Calculated properties

According to r²SCAN, LaCoSi2 (#63) has a ρ of 5.88 g cm⁻³, an energy relative to competing phases of 26 meV per atom, a crystal binding energy relative to isolated atoms of 5.18 eV/atom and a Fermi-level density of states of 0.49 per eV per atom.
According to r²SCAN, Ba2Sc2Cu13 (#160) has a ρ of 5.85 g cm⁻³, an energy relative to competing phases of 44 meV per atom, a crystal binding energy relative to isolated atoms of 3.78 eV/atom and a Fermi-level density of states of 0.64 per eV per atom.
According to r2SCAN+rVV10, Nb3SCl7 (#156) has a ρ of 3.82 g cm⁻³, an energy relative to competing phases of -60 meV per atom and a crystal binding energy relative to isolated atoms of 4.62 eV/atom.
At the rev-vdW-DF2 level, Sm2SiI2 (#166) shows a ρ of 5.80 g cm⁻³, an energy relative to competing phases of -5 meV per atom and a Fermi-level density of states of 0.15 per eV per atom.
According to r²SCAN, monoclinic scandium oxide fluoride has a ρ of 3.87 g cm⁻³, an energy relative to competing phases of -42 meV per atom and a crystal binding energy relative to isolated atoms of 6.66 eV/atom.
At the r²SCAN level, Nd6Cu16Al7 (#225) shows a ρ of 7.05 g cm⁻³, an energy relative to competing phases of 38 meV per atom and a Fermi-level density of states of 0.56 per eV per atom.
According to r²SCAN, Hg2PCl2 (#12) has a ρ of 6.93 g cm⁻³, an energy relative to competing phases of -21 meV per atom and a crystal binding energy relative to isolated atoms of 1.97 eV/atom.
According to r²SCAN, Ba2Ir3Ag (#166) has a ρ of 12.47 g cm⁻³, a crystal binding energy relative to isolated atoms of 4.84 eV/atom and a Fermi-level density of states of 0.39 per eV per atom.
According to r²SCAN, CaThGe3 (#51) has a ρ of 6.67 g cm⁻³, an energy relative to competing phases of 86 meV per atom, a crystal binding energy relative to isolated atoms of 4.55 eV/atom and a Fermi-level density of states of 0.30 per eV per atom.
According to r2SCAN+rVV10, BeGa2Br4 (#19) has a ρ of 4.11 g cm⁻³ and a crystal binding energy relative to isolated atoms of 3.04 eV/atom.
According to r²SCAN, Y2Mg2Nb3B12 (#166) has a ρ of 5.19 g cm⁻³, an energy relative to competing phases of 29 meV per atom, a crystal binding energy relative to isolated atoms of 6.19 eV/atom and a Fermi-level density of states of 0.18 per eV per atom.
At the r2SCAN+rVV10 level, Zr2AlN MAX phase shows a ρ of 5.69 g cm⁻³, an energy relative to competing phases of 55 meV per atom, a crystal binding energy relative to isolated atoms of 6.36 eV/atom and a Fermi-level density of states of 0.37 per eV per atom.